{"compound": "O vacancy with 2 added H atoms near the amorphous Al2O3/amorphous SiO2 interface", "system": "within non-crystalline Al2O3, 2.6 Å from interface no. 1", "method": "r2SCAN meta-GGA", "remark": "one site in one model; the passivant doesn't stay bonded at the defect; includes a wider rearrangement of the stack; not checked against measurements", "passivation reaction energy (negative if exothermic) exchanging atoms with H2 molecules (Fermi level at mid-gap of amorphous Al2O3) [eV]": -0.94}
{"compound": "near-interfacial Se_Si defect with H incorporated in SiO2-on-Si(001)", "system": "at a depth of 3.7 Å in the Si from interface 1", "method": "HSE06 hybrid DFT", "remark": "one site in one model; not checked against measurements", "passivation reaction energy (negative if exothermic) exchanging atoms with H2 molecules (Fermi level at mid-gap of Si) [eV]": -0.40}
{"compound": "V_N–2H complex near the Si3N4/Si(001) interface", "system": "within non-crystalline Si3N4, 0.3 Å from interface no. 1", "method": "r2SCAN meta-GGA", "remark": "one site in one model; the defect moves or rebonds away from this site; not checked against measurements", "passivation reaction energy (negative if exothermic) exchanging atoms with H2 molecules (Fermi level at mid-gap of Si) [eV]": -2.95}
{"compound": "Mg on Ga's site with added H near the interface of Si3N4 on the polar faces of GaN", "system": "Si3N4/GaN interface 1, gallium-polar (0001) orientation of the GaN, 3.2 Å into the GaN", "method": "HISS", "remark": "one site in one model; its depth differs with its charge; not checked against measurements", "passivation reaction energy (negative if exothermic) exchanging atoms with H2 molecules (Fermi level at mid-gap of GaN) [eV]": -1.48}
{"compound": "Al-site Ti with added H close to the a-Al2O3/a-InGaZnO4 interface", "system": "within non-crystalline Al2O3, 1.3 Å from interface no. 1", "method": "r2SCAN meta-GGA", "remark": "one site in one model; the passivant doesn't stay bonded at the defect; its depth differs with its charge; not checked against measurements", "passivation reaction energy (negative if exothermic) exchanging atoms with H2 molecules (Fermi level at mid-gap of amorphous InGaZnO4) [eV]": -1.33}
{"compound": "C on O's site with added H near the interface of amorphous Al2O3 on β-Ga2O3(-201)", "system": "0.8 Å into the β-Ga2O3 from interface 1", "method": "HSE06 hybrid DFT", "remark": "one site in one model; the defect moves or rebonds away from this site; the passivant doesn't stay bonded at the defect; an unsure charge correction; not checked against measurements", "passivation reaction energy (negative if exothermic) exchanging atoms with H2 molecules (Fermi level at mid-gap of β-Ga2O3) [eV]": -0.78}
{"compound": "(V_O + H) complex near the interface of an amorphous Al2O3 layer on SnO(001)", "system": "2.7 Å from interface 1 on the SnO side", "method": "HISS", "remark": "one site in one model; includes a wider rearrangement of the stack; the passivant doesn't stay bonded at the defect; an unsure charge correction; its depth differs with its charge; not checked against measurements", "passivation reaction energy (negative if exothermic) exchanging atoms with H2 molecules (Fermi level at mid-gap of SnO) [eV]": -0.72}
{"compound": "N on O's site with added H near the interface of amorphous SiO2 on amorphous InGaZnO4", "system": "6.5 Å into the amorphous InGaZnO4 from interface 1", "method": "r2SCAN meta-GGA", "remark": "one site in one model; includes a wider rearrangement of the stack; an unsure charge correction; the passivant doesn't stay bonded at the defect; not checked against measurements", "passivation reaction energy (negative if exothermic) exchanging atoms with H2 molecules (Fermi level at mid-gap of amorphous InGaZnO4) [eV]": -1.87}
{"compound": "Si on Ga's site with added H near the interface of Al2O3 on GaN(0001)", "system": "Al2O3/GaN interface 1, gallium-polar (0001) orientation of the GaN, 6.1 Å into the GaN", "method": "HISS", "remark": "one site in one model; the passivant doesn't stay bonded at the defect; not checked against measurements", "passivation reaction energy (negative if exothermic) exchanging atoms with H2 molecules (Fermi level at mid-gap of GaN) [eV]": 1.17}
{"compound": "Si on Ga's site with added H near the interface of Al2O3 on cation-terminated In0.5Ga0.5As(001)", "system": "3.7 Å beneath interface 1 in In0.5Ga0.5As, upper cation-terminated (001) In0.5Ga0.5As–Al2O3 interface", "method": "r2SCAN meta-GGA", "remark": "one site in one model; the passivant doesn't stay bonded at the defect; includes a wider rearrangement of the stack; not checked against measurements", "passivation reaction energy (negative if exothermic) exchanging atoms with H2 molecules (Fermi level at mid-gap of In0.5Ga0.5As) [eV]": 0.70}
{"compound": "SiO2 on Si0.75Ge0.25(001) strained to Si", "system": "Si dangling bond (backed by two Si and one Ge, a centre of the Pb family) with added H near the interface, 0.9 Å into the Si0.75Ge0.25 from interface 1", "method": "r2SCAN meta-GGA", "remark": "one site in one model; a lower structure may be missing; the same calculation in HSE06 missed its lab check", "passivation reaction energy (negative if exothermic) exchanging atoms with H2 molecules (Fermi level at mid-gap of Si0.75Ge0.25) [eV]": -1.11}